Calculated properties

K(Ba) in rhombohedral Ba2Pt6GaGe (space group R-3m) (1 in every 6 substituted) was studied in PBEsol, where its substitution energy equals 1.9 eV.
Within PBEsol, monoclinic Cs2SrSn2Se4 (space group C2/m) is found to have a volume of 34 Å³/atom.
Ca(Ba) in cubic LiBa2RuO6 (space group Fm-3m) (1 in every 8 substituted) was studied in HSE06 (remark: doubtful: it includes the strain energy of another functional's geometry), where its substitution energy equals -0.2 eV.
Y8SnSb3Te4 (space group R-3m) was studied in LDA, where its density of states within about 0.4 eV of the Fermi level equals 0.364 states/eV per atom.